Task: estimate the DFT-r2SCAN result for N at the Σ9 (221)[1-10] symmetric tilt grain boundary in fcc Rh (one solute atom per 0.87 nm²) (remark: not checked against measurements; the host has moments that may be an artifact).
Answer: segregation energy to the free surface from an interstitial site in bulk rhodium, solute left where cleavage leaves it (negative if bound) -2.09 eV

Q: What does ωB97X-D3(BJ) give for the reactant complex of the gas-phase ligand exchange Ir(CH2CHCH2)(CO)3 + BH3 → IrH(CO)3 + BH2CH2CHCH2 (singlet)?
A: The separation of the boron and carbon atoms between which the reaction forms a bond is 3.45 angstrom and the Mayer bond order of the B–C bond formed in the reaction is 0.00.

Q: What does DFT-r2SCAN give for an O vacancy with added NH near the a-SiO2/a-InGaZnO4 interface (1.3 Å into the a-InGaZnO4 from interface 1) (remark: one site in one model; a metastable level in HSE06; the glass itself may hold the carrier; the passivant doesn't stay bonded at the defect; includes a wider rearrangement of the stack; the same calculation in HSE06 missed its lab check)?
A: The E(+3/+2) − EV, with EV of amorphous InGaZnO4 is 0.27 eV and the E(+2/+1) − EV, with EV of amorphous InGaZnO4 is 0.37 eV.

Q: What does HSE06 on r2SCAN geometries give for an O atom (bonded to 2 In and 1 Ga; 1.83 Å from the defect) at interstitial H (charge +1; as a hydroxyl; nearest metals In at 2.6 Å, In at 2.6 Å, In at 2.7 Å, Ga at 2.8 Å and In at 3.0 Å) in non-crystalline In–Ga–Zn oxide with [In]:[Ga]:[Zn] = 4:2:3 (remark: such values missed their lab check; a learned potential made the glass)?
A: The electric quadrupole coupling constant C_Q of the O-17 nucleus is 4.60 MHz.

Q: What does DLPNO-CCSD(T)/CBS//B3LYP-D4 plus ωB97M-V/SMD solvation with no outer waters give for the formation of [Ti(NH2O)(OH)3(H2O)] from [Ti(OH)4(H2O)2] and NH2OH in aqueous solution with release of 2 H2O (ligand, in any protonation state: hydroxylamine) (remark: not checked against measurements, and ωB97M-V/SMD's mean absolute error on binding constants is 8.1 log units)?
A: The logarithmic equilibrium constant log K at 25 °C is 8.1.

Q: What does harmonic transition-state theory on RPBE//rev-vdW-DF2 give for the dissociation of Ir(acac)2* into Ir(CH3C(O)CC(CH3)O)(acac)* and H* on the Ir(111) surface (acac: acetylacetonate)?
A: The log10 of the rate constant of the forward reaction in s⁻¹ at 200 °C is 2.8, the log10 of the rate constant of the forward reaction in s⁻¹ at 300 °C is 4.4, the log10 of the rate constant of the forward reaction in s⁻¹ at 400 °C is 5.5 and the log10 of the backward rate constant in site⁻¹ s⁻¹ at 300 °C and unit coverages is -1.4.

Task: estimate the optB88-vdW//r2SCAN+rVV10 result for the reaction SiH3Me → SiH2Me* + H* (SiH3Me = methylsilane) on pristine Si(100) with tilted dimers in a p(2×2) arrangement (1.18 nm² supercell) (remark: not checked against measurements).
Answer: reaction energy before product desorption, relative to the separated reactants -2.22 eV

Task: estimate the DD-r2SCAN result for a Be dopant on a Si site in alpha-quartz silica (μ_tot(q = +1) = 1 μB, μ_tot(q = 0) = 0 μB) (remark: the same atoms are lower as another defect; the spin is unsure; from an extrapolated curve; such barriers missed their lab check, and real ones can be far lower).
Answer: classical hole trapping barrier from configuration-coordinate potential energy curves, defect charge 0 before capture 0.12 eV

Task: estimate the PW6B95-D3(BJ)//ωB97X-D3(BJ) result for the prereaction complex for the insertion MoO2F2(g) + SiCl2(g) → MoO2(SiCl2F)F(g) (calculated as a singlet) (remark: not checked against measurements).
Answer: enthalpy at 298 K with respect to the infinitely separated reactants -54.2 kJ/mol

Q: What does DFT-r2SCAN give for the Σ3 [1-10] (11-1)/(-1-15) ATGB in rocksalt TiC (remark: not checked against measurements)?
A: The separation energy is 4.16 J/m².

Task: estimate the transition-state theory on ωB97M(2)//PBE0-D3(BJ) result for the gas-phase reaction Ta(vinyl)Cl4 → TaHCl4 + C2H2 (remark: not checked against measurements; the saddle lies below the separated products).
Answer: log10[k∞(200 °C)/s⁻¹] -5.2, log10[k∞(300 °C)/s⁻¹] -2.0 and log10[k∞(400 °C)/s⁻¹] 0.4

Task: estimate the RPBE result for a single Co adatom on the Mo_0.75In_0.25 top layer of Mo(110) (remark: not checked against measurements; the added element's arrangement is assumed).
Answer: adatom migration barrier for hopping in the most favorable direction 1.056 eV

Q: What does r2SCAN+rVV10 on r2SCAN geometries give for Y_i in amorphous Si3N4 (charge state +1, EF at midgap, averaged over the lowest-energy site of each cell) (remark: not checked against measurements; a learned potential made the glass; the guest binds to a flaw of the glass in some cells; the glass settled further in some cells)?
A: The E_sol vs. bulk Y is -2.03 eV and the E_sol vs. isolated Y atom is -6.37 eV.

Task: estimate the r2SCAN-D4//ωB97X-D3(BJ) result for the gas-phase dissociation SiMe(OEt)3 → Si(OEt)3 + CH3 (remark: not checked against measurements).
Answer: bond dissociation energy (BDE) at 0 K 3.79 eV

Q: What does rev-vdW-DF2 give for splitting of chemisorbed Hf(NH) into a hafnium adatom and adsorbed NH on HfN(100) with a mixed hafnium/nitrogen termination (remark: this method puts whole depositions too far uphill; the program warned about an electronic state)?
A: The energy change of the surface reaction, each species adsorbed on its own is 2.16 eV.

Q: What does DFT-r2SCAN give for Al/Pt-terminated B20 PtAl(100) with a flat, clean surface (cut with its top layer 0.92 Å above the next (Al/Pt) layer, termination variant 1, primitive surface cell)?
A: The relaxation of the surface layer spacing d12 (positive if it expands) is -21.3 %.

Q: What does r2SCAN with semicore states give for an In atom (bonded to 5 O at 2.06 to 2.19 Å) in amorphous InGaZnO4 of low density (5.53 g/cm³) (defect-free, quenched sample 8) (remark: such values missed their lab check, which had only other elements; a learned potential made the glass)?
A: The ¹¹⁵In quadrupole coupling C_Q (eQV_zz/h) is 229 MHz.

Q: What does ωB97M-V//r2SCAN+rVV10 give for CF adsorbed on hydroxylated monoclinic ZrO2(-111), with 4.5 bridging OH per nm² (coverage 0.75 per nm², reacted: split into CO (with O from the surface, on Zr) and F (on Zr), 1 C-F bond opened) (remark: not checked against measurements; other products may be lower)?
A: The reactive chemisorption energy, gas-phase reference (negative = exothermic) is -3.49 eV.

Task: estimate the vdW-DF2 result for NF3 at bare θ-TaN(0001) with Ta termination (coverage 1.12 per nm², reacted: split into N (on Ta) and 3 × F (on Ta), 3 F-N bonds opened) (remark: the same calculation in r2SCAN+rVV10 missed its lab check; the surface is metastable, as it has a lower form; other products may be lower).
Answer: reactive chemisorption energy, gas-phase reference (negative = exothermic) -15.77 eV

Task: estimate the ωB97M-V//ωB97X-D3(BJ) result for gaseous BH2I (name: iodoborane) (remark: not checked against measurements).
Answer: vertical electron affinity EA_v 0.30 eV, adiabatic electron affinity 0.50 eV and vertical detachment energy of the anion 1.02 eV

Q: What does binary-encounter-Bethe (BEB) theory on Hartree-Fock orbitals with an ωB97M-V threshold give for gaseous AlH(OH2) (name: aquahydridoaluminium) (remark: not checked against measurements; a structure keeps a stray imaginary mode)?
A: The total EI cross section (8 eV) is 0.526 Å², the total EI cross section (10 eV) is 1.64 Å², the total EI cross section (12 eV) is 2.51 Å², the total EI cross section (15 eV) is 3.78 Å², the total EI cross section (20 eV) is 5.22 Å² and the total EI cross section (30 eV) is 6.75 Å².

Task: estimate the optB88-vdW//rev-vdW-DF2 result for the reaction Ni(EtCp)* → Ni* + (EtCp)* on Al/Ni-terminated NiAl(110) (remark: the same calculation in rev-vdW-DF2 missed its lab check).
Answer: Ea from the adsorbed reactant 1.79 eV

Task: estimate the r2SCAN-D4/SMD//B3LYP-D4 result for Si–Si bond cleavage by water in the Si cluster model SiHF2-SiH3 in the aqueous phase (associative pathway in pure water, 3 extra explicit H2O) (remark: this method missed its lab check; the change with temperature is unreliable).
Answer: decadic logarithm of the Eyring–Polanyi rate per bond in s⁻¹ at 80 °C in neat water 0.7 and decadic logarithm of the Eyring–Polanyi rate per bond in s⁻¹ at 160 °C in neat water 1.5

Q: What does PBE0-D3(BJ) give for gaseous AlCl2(OiPr)?
A: The shortest Al-Cl distance, centre to ligand is 2.073 angstrom, the max. Al-Cl bond length (central atom to ligand) is 2.083 angstrom, the Al-O bond length (central atom to ligand) is 1.663 angstrom, the IAO net atomic charge on the central aluminum atom is 1.18 e and the net Bader charge on the Al center is 2.45 e.

Q: What does RPBE on rescaled r2SCAN geometries give for (111) cleavage through a layer of interstitial H in copper [Fm-3m] (4.52 H atoms/nm² (1 per 4 primitive surface cells), charge-neutral supercell, cleaved between atomic layers 2.06 Å apart) (remark: not checked against measurements)?
A: The change in the work of rigid separation from the pure host value, per hydrogen atom is -0.54 eV, the critical stress σc for rigid cleavage, estimated at the r²SCAN peak-stress opening is 15.7 GPa and the relative shift of the maximum traction from the pure-crystal value, estimated at the opening of maximum traction in r2SCAN is -9.6 %.

Q: What does ωB97M-V//ωB97X-D3(BJ) give for the gas-phase dissociation WO2H2⁺ → W(O)H2⁺ + O (remark: not checked against measurements)?
A: The ΔE_diss(0 K) is 4.02 eV.

Q: What does DFT-PBEsol give for Mg on Ni's site in NiSi [Pnma] (remark: not checked against measurements)?
A: The formation energy relative to the most stable Mg site in the extreme Ni-rich limit, where a native defect has zero formation energy is 3.47 eV, the formation energy relative to the most stable Mg site in the extreme Si-rich limit, where a native defect has zero formation energy is 0.00 eV and the defect formation energy relative to the lowest-energy Mg site, with chemical potentials halfway between their extremes is 1.40 eV.

Q: What does optB88-vdW//r2SCAN+rVV10 give for the reaction C4H12NOSi* + H2 → C4H13NOSi + H* at a full inhibitor layer of bis(dimethylamino)dimethylsilane (bound by SiMe2(NMe2)2 + H* → SiC4H12N* + C2H7N; 2.0 per nm²) on amorphous TiO2 surface with an OH density of 4.1 nm⁻² (1.46 nm² supercell) (remark: r2SCAN+rVV10 missed its lab check on layers' densities and losses; one patch of a glass that a learned potential made)?
A: The Ea from the adsorbed state is 1.82 eV, the TS energy relative to separated reactants is 1.73 eV, the reaction energy before product desorption, relative to the separated reactants is 1.58 eV, the reaction energy from the separated reactants to the separated products is 2.75 eV and the gaseous product desorption energy is 1.17 eV.

Q: What does r2SCAN-D4//ωB97X-D3(BJ) give for the gas-phase dissociative electron attachment e⁻ + SnH2(NMe2) → SnH(NMe2) + H⁻ (remark: not checked against measurements)?
A: The Eth (thermochemical, 0 K) is 0.91 eV.

Q: What does DFT (LDA) give for (Ca, Zr) co-doped layered hexagonal GaN with 12.5% Ca and 12.5% Zr on the cation sites, layers held flat (σ = 0, single SQS configuration, Ga36Ca6Zr6N48) (remark: not checked against measurements)?
A: The energy difference from the wurtzite phase, E − E_wurtzite is 259.5 meV per formula unit.

Q: What does CCSD(T)-corrected RPA+rSE//r2SCAN+rVV10 give for aniline adsorbed on bare β-Si3N4(0001) (undissociated, 0.67 molecules/nm²) (remark: not checked against measurements; the surface is metastable, as it has a lower form)?
A: The adsorption energy E_ads (negative = exothermic) is -4.31 eV.

Q: What does r2SCAN+rVV10 give for a Pbcn-phase Hf0.5Zr0.5O2 supercell with substitutional doping of 6.25 Gd per 100 cations and 3.12 F per 100 anions (σ = 0, single SQS configuration, Hf15Zr15Gd2O62F2) (remark: not checked against measurements)?
A: The energy relative to the polar orthorhombic Pca2_1 phase is 94.7 meV per formula unit.